Simulation summary

The (110) surface plane of MgScCuZn (space group No. 216) (film 4.5 angstroms in thickness) was studied in v2-sregTM, where its density of states within about 0.2 eV of the Fermi level equals 0.656 states/eV per atom.